Computed values

| compound | space group | theory | remark | energy of formation [eV per atom] |
|---|---|---|---|---|
| Ba4GaGe7 | P-6m2 | HSE06 | - | -0.49 |
| tetragonal PbSiGe6 | I-4, #82 | revTPSS | doubtful: it includes the strain energy of another functional's geometry | 0.13 |
| Mg3Y4Bi | R-3m | PET-OMAD-S (machine-learned potential) | - | -0.30 |
| CaLa2Zn | P4mm | PBEsol | - | -0.10 |